1. thermal ALD of Mo on Mo(110) from Mo(C6H6)2, then HCOOH, doses: 10 Pa for 2 s then 100 Pa for 10 s, with 5 s purges: a mean-field microkinetic model on rev-vdW-DF2 (worse than guessing on published processes) (remark: this model missed its lab check; the model has no sink for the precursor's carbon, so any that stays limits growth; saturation is unsure, as dense layers rebuild the surface; unlimited, CVD-like growth from an endless supply of gas, with solid MoO2 favoured) net Mo deposition per ALD cycle at 100 °C 1500 atoms/nm²